Compound & Space group & Functional & Remark & Total energy with respect to the I$\bar{4}$m2 structure [meV/atom] \\
\hline
SiGa & F-43m & DFT (r2SCAN) & doubtful: it includes the strain energy of another functional's geometry & -6.66 \\
SnGe & P63mc & DFT (PBE) & - & -123.1 \\
SiPb & P63mc & PET-OMAD-S (machine-learned potential) & - & -48.48 \\
zinc-blende GeSi & F$\bar{4}$3m, no. 216 & DFT (LDA) & doubtful: it includes the strain energy of another functional's geometry & -1.40 \\
InSi & P6$_3$mc, no. 186 & DFT (PBE) & doubtful: it includes the strain energy of another functional's geometry & 54.84 \\
stishovite (silica) & P4$_2$/mnm, no. 136 & rigid-ion Morse (force field) & - & -7.68 \\